Simulation summary

1. addition of H2O to [GeCl3(OH)2]⁻ with loss of H⁺ to form [GeCl3(OH)3]²⁻ in aqueous media: ωB97M-V/C-PCM//B3LYP-D4 with no outer waters and a literature proton hydration energy (remark: the same calculation in ωB97M-V/SMD missed its lab check) pKa (25 °C) 10.5
2. InGaZnO4 with an amorphous structure, O atom (bonded to 1 In and 2 Ga at 1.91 to 2.28 Å), non-defective cell, melt-quench realization 8: r2SCAN with semicore states (remark: such values missed their lab check; a learned potential made the glass) electric quadrupole coupling constant C_Q of the O-17 nucleus -4.29 MHz
3. dissociative electron attachment to gas-phase CoClBr yielding Br⁻ and CoCl: ωB97M-V//ωB97X-D3(BJ) (remark: not checked against measurements) thermochemical onset at 0 K 0.27 eV
4. aqueous cleavage of the Si-O bond of SiF3-OPO(OH)2 (a cluster model of phosphosilicate glass) by HF with H3O⁺, microsolvated by 3 additional H2O, c(preassociated etchant) = 1 mol/L, associative path: PBE0-D3(BJ)/SMD//B3LYP-D4 (remark: this method missed its lab check) Δ‡G at 25 °C (greatest increase from the reactants or any preceding local minimum) 22.2 kJ mol⁻¹, log10 of the per-bond transition state theory rate in s⁻¹ at 25 °C with 1 M preformed etchant complex 8.9
5. CH2C(CH2)CO adsorbed on the Ru(10-11) surface: rev-vdW-DF2 (remark: this method missed its lab check) E_form (ref. CH4(g), H2O(g), H2(g)) 2.98 eV
6. OBO adsorbed on Ir(211): rev-vdW-DF2 (remark: this method missed its lab check) E_form (ref. H2O(g), BH3(g), H2(g)) -3.07 eV
7. the reaction SiH3SiH2* → SiH3* + SiH2* on Si-terminated tetragonal WSi2(112): RPBE//rev-vdW-DF2 (remark: no saddle, as the path falls straight to the products) energy of the highest point on the proposed path relative to the adsorbed reactant 0.54 eV
8. two-atom system of uncharged F and Xe in free space, state: lowest found, energy reference: free atoms: scalar-relativistic PBE0 (remark: not checked against measurements) interaction energy at a separation of 0.2 Å 8766.8 eV, interaction energy at a separation of 0.25 Å 5400.5 eV, interaction energy at a separation of 0.3 Å 3574.6 eV, interaction energy at a separation of 0.35 Å 2494.4 eV, interaction energy at a separation of 0.4 Å 1784.7 eV, interaction energy at a separation of 0.45 Å 1291.3 eV
9. dissociation of adsorbed AlH2(Me-amd) into adsorbed AlH2 and adsorbed Me-amd on Al/Co-terminated CoAl(110), Me-amd: N,N'-dimethylacetamidinate: r2SCAN+rVV10//rev-vdW-DF2 (remark: the same calculation in rev-vdW-DF2 missed its lab check; the path may rise further; a much lower path may exist; only an estimate, as no saddle converged; the slab's lower magnetic state isn't used) reaction barrier measured from the adsorbed reactant 1.36 eV, apparent activation energy relative to the gas-phase reactant -2.89 eV
10. initially bare Cu(111), after adsorbing 9.1 F per nm², reaction 1/2 F2(g) → F(surface), 0.66 nm² cell: RPBE//r2SCAN+rVV10 (remark: r2SCAN+rVV10 missed its lab check) average reaction energy from zero to this coverage -2.35 eV, coverage-averaged reaction energy, 6.1 nm⁻² → this coverage -2.15 eV
11. F-terminated amorphous SiO2 (4.1 F nm⁻²), surface O atom (bonded to Si, and to Al of the adsorbate; 0.4 Å below the adsorbate-free surface's top heavy atom) beside reacted AlMe3 (split into C2H6Al (on F and O) and CH3 (on Si)), surface coverage 0.69 nm⁻²: r2SCAN on r2SCAN+rVV10 geometries (remark: one small patch, and a learned potential made the glass; the surface is metastable, as it has a lower form; other products may be lower) net Bader charge of the oxygen atom in the ground state -1.62 e, Bader charge of O with the core hole (hole charge included) -0.88 e
12. non-crystalline ZrO2 confined between the (001) faces of two TiN electrodes, mean line of the regular Ti atoms inside the electrode in a stack: PBEsol on r2SCAN geometries (remark: one small model of the interface; the stack has a lower, rebuilt form) standard deviation of the site-resolved initial-state Ti 2p XPS shifts 0.03 eV
13. diamond cubic Si, (Te_Si–Au_Si) defect complex, total spin moment of 2 μB in the +1 charge state and 1 μB in the 0 charge state: HISS + one-dimensional multiphonon theory with HSE06 coupling (remark: the spin is unsure; from an extrapolated curve; other routes probably dominate; such values missed their lab check badly, and real capture can be far faster) direct nonradiative multiphonon electron capture cross section at T = 300 K, initial charge state +1 7.7e-24 cm²
14. Cl_O in amorphous In-Ga-Zn-O (In:Ga:Zn = 2:1:1), at an O site with original In–O bond lengths of 2.02, 2.06 and 2.12 Å, EF at the CBM, referenced to ½Cl2 and ½O2: HSE06 (relaxed in HSE06) (remark: a learned potential made the glass; not checked against measurements; one site in one model; the ion has left its site, so it's more like an interstitial near a neutral vacancy) energy required to form the defect in charge state -1 2.59 eV
15. an O vacancy near the interface of SiO2 on Si0.75Ge0.25(001) strained to Si, 2.0 Å into the amorphous SiO2 from interface 1, total charge 0, reaction: Si-Si + H2 → Si-H + H-Si: r2SCAN + transition-state theory with a kT/h prefactor (remark: one path at one site in one model; may include a change elsewhere in the stack; not checked against measurements) base-10 logarithm of the reverse rate constant (s⁻¹) including zero-point energy at 125 °C -15.6, base-10 logarithm of the reverse rate constant (s⁻¹) including zero-point energy at 400 °C -3.7
16. BN (No. 216), intrinsic stacking fault (ISF) on (111), ε⊥ = +3% (tension positive), energies as enthalpies at the resulting constant normal stress, period 49 Å: r2SCAN (remark: not checked against measurements; a shift away from the gap comes only from the repetition) computed bandgap narrowing -0.003 eV, ΔEv relative to the perfect crystal 0.032 eV, CBM shift relative to the perfect crystal 0.036 eV